DFT results

Within r²SCAN, Y$_3$Sc$_3$Al$_2$N$_8$ [R3m, no. 160] is found to have a calculated smallest direct gap of 1.248 eV.